First-principles data

compound & case & method & remark & result \\
\hline
free-standing ZrO2 slab (parent phase: monoclinic P21/c, orientation: (011), cation layers: 8) & H2O coverage of 5 per 38 Å² on each side & one-shot HSE06 on r2SCAN+rVV10 orbitals and geometries & the same calculation in r2SCAN+rVV10 missed its lab check & surface energy (mean of both faces, relative to the crystal and free H2O at 0 K) -0.58 J/m²; energy change from the bare film (per H2O taken up, negative if favorable) -0.978 eV \\
a free-standing (110) film of 5 cation layers cut from polar orthorhombic (Pmn21) HfO2 & indexed on a 3.4 × 5.1 × 3.8 Å cell, with 2 × (O replaced by NH) on each face per 47 Å² cell & r2SCAN+rVV10 & not checked against measurements & surface energy (mean of both faces, relative to the crystal and free NH3 and H2O at 0 K) 2.39 J/m²; energy relative to the bulk monoclinic (P21/c) phase and free NH3 and H2O at 0 K 805.0 meV per cation; energy of the crystal that it was cut from relative to the bulk monoclinic (P21/c) phase 109.9 meV per cation; energy change from the bare film (per O replaced by NH, taking up NH3 and giving off H2O, negative if favorable) 1.060 eV \\
free-standing Hf0.5Zr0.5O2 slab (parent phase: monoclinic P21/c, orientation: (010), cation layers: 3) & Hf planes alternating with Zr planes, no capping or adsorbates & HSE06 on r2SCAN+rVV10 geometries & not checked against measurements; it may have no barrier to the lower form; only metastable & surface energy (mean of both faces) 1.99 J/m²; energy relative to the bulk monoclinic (P21/c) phase 1101.2 meV per cation; magnitude of the difference between its faces' vacuum levels 0.33 eV \\